Simulation summary

compound	space group	theory	remark	result
Hf3NbFe2	P4/mmm	r2SCAN meta-GGA	-	mean spins by Hirshfeld partitioning (Fe) 1.16 μB
Sc6CrBi2	P-62m	r2SCAN meta-GGA	-	mean spins by Hirshfeld partitioning (Cr) 3.07 μB
CuVO3	Im-3	r2SCAN meta-GGA	-	mean spins by Hirshfeld partitioning (V) 0.64 μB
Hf4FeP	P4/mcc	r2SCAN meta-GGA	-	mean spins by Hirshfeld partitioning (Fe) 1.78 μB
Ta2Nb3Fe	Cmmm	r2SCAN meta-GGA	-	mean spins by Hirshfeld partitioning (Fe) 1.88 μB
YHfCo2Zn	Imm2	r2SCAN meta-GGA	-	mean spins by Hirshfeld partitioning (Co) 0.84 μB
Ti2Co2Ag	P4/mbm	r2SCAN meta-GGA	-	mean spins by Hirshfeld partitioning (Co) 0.61 μB
Nb2CrFe	Fm-3m	r2SCAN meta-GGA	-	mean spins by Hirshfeld partitioning (Cr) 0.32 μB; mean spins by Hirshfeld partitioning (Fe) 1.32 μB
Zr6VGa2	P-62m	r2SCAN meta-GGA	-	mean spins by Hirshfeld partitioning (V) 1.13 μB
Ta4Mo3Fe	Pmmm	r2SCAN meta-GGA	-	mean spins by Hirshfeld partitioning (Fe) 1.51 μB
Zr2FeRu	P4/mmm	r2SCAN meta-GGA	-	mean spins by Hirshfeld partitioning (Fe) 1.29 μB
V2CrZn	P4/mmm	r2SCAN meta-GGA	The state that began with all its spins parallel has lost its moments, and lies 8.9 meV per spin above this order in r2SCAN, which is far less than parallel spins do in the model. So its spins don't follow the model, and none of these values can be relied on	mean spins by Hirshfeld partitioning (V) 0.67 μB
Y12Co6Ga	Im-3	r2SCAN meta-GGA	-	mean spins by Hirshfeld partitioning (Co) 0.88 μB
RuIrO4	Cmmm	r2SCAN meta-GGA	-	mean spins by Hirshfeld partitioning (Ru) 0.66 μB
Zr4FeGa	P4/mcc	r2SCAN meta-GGA	-	mean spins by Hirshfeld partitioning (Fe) 2.02 μB
Ti2Fe2Zn	Immm	r2SCAN meta-GGA	-	mean spins by Hirshfeld partitioning (Fe) 1.77 μB
La12Co6Cu	Im-3	r2SCAN meta-GGA	-	mean spins by Hirshfeld partitioning (Co) 0.79 μB
CrRh2O6	P-31m	r2SCAN meta-GGA	-	mean spins by Hirshfeld partitioning (Cr) 2.16 μB
Ti2FeAu	P4/mmm	r2SCAN meta-GGA	-	mean spins by Hirshfeld partitioning (Fe) 1.88 μB
MnRu5	P-62m	r2SCAN meta-GGA	-	mean spins by Hirshfeld partitioning (Mn) 3.00 μB
Zr6CoNi	I4/mmm	r2SCAN meta-GGA	-	mean spins by Hirshfeld partitioning (Co) 1.43 μB
ZrCoZn2	Cmcm	r2SCAN meta-GGA	-	mean spins by Hirshfeld partitioning (Co) 0.99 μB
Y2TiCo2	Immm	r2SCAN meta-GGA	-	mean spins by Hirshfeld partitioning (Co) 0.84 μB
Ti3Fe2Ag	P4/mmm	r2SCAN meta-GGA	-	mean spins by Hirshfeld partitioning (Fe) 1.48 μB